r²SCAN with semicore states run on low-density amorphous InGaZnO4 (5.53 g/cm³), In atom (bonded to 5 O at 2.06 to 2.32 Å), pristine structure from quench run 5 (remark: such values missed their lab check, which had only other elements; a learned potential made the glass) finished: ¹¹⁵In nuclear quadrupole coupling constant (C_Q) = 262 MHz